Crystal & System & Functional & Remark & Result \\
\hline
amorphous InGaZnO_x (In/Ga/Zn molar ratio 10/1/1) & In atom (bonded to 5 O; to 6 O without the defect; 2.80 Å from the defect) at an O vacancy holding one H (charge -1; as H on metal; the missing O was bonded to 3 In and 1 Ga; nearest metals In at 1.8 Å, Ga at 1.9 Å, In at 2.4 Å, In at 2.8 Å and In at 3.4 Å) & LAK on r²SCAN geometries & such values missed their lab check, which had only other elements; a learned potential made the glass; it may ionize in a larger cell; metals trap two of the electrons, and in HSE06 such forms are almost never as stable as charge +1 & C_Q(¹¹⁵In) 308 MHz \\
a single Ge adatom on θ-TaN(0001), with a full layer of NH in the places of the next N & - & transition-state theory on r²SCAN+rVV10 with rev-vdW-DF2's prefactor & this method missed its lab check on barriers; the program warned about an electronic state; the slab's magnetism may be an artefact; an idealized termination & rate constant k_hop(25 °C) per path, easiest direction 4000 s⁻¹; rate constant k_hop(100 °C) per path, easiest direction 260000 s⁻¹; rate constant k_hop(250 °C) per path, easiest direction 3.1e+07 s⁻¹; rate constant k_hop(400 °C) per path, easiest direction 4.4e+08 s⁻¹ \\
the gas-phase dissociative electron attachment e⁻ + AsMe2(OiPr) → AsMe(OiPr)⁻ + CH3 & - & ωB97M-V//ωB97X-D3(BJ) & not checked against measurements & Eth (thermochemical, 0 K) 1.92 eV \\
gaseous CoMe(CO)2 & name: dicarbonyl(methyl)cobalt & G0W0@ωB97X-D3(BJ)//ωB97X-D3(BJ) & not checked against measurements & IE of occupied level 1, numbered from the top with degenerate levels merged 8.1 eV; IE of occupied level 2, numbered from the top with degenerate levels merged 8.3 eV; IE of occupied level 3, numbered from the top with degenerate levels merged 8.6 eV; IE of occupied level 4, numbered from the top with degenerate levels merged 8.8 eV; IE of occupied level 5, numbered from the top with degenerate levels merged 9.5 eV; IE of occupied level 6, numbered from the top with degenerate levels merged 9.6 eV \\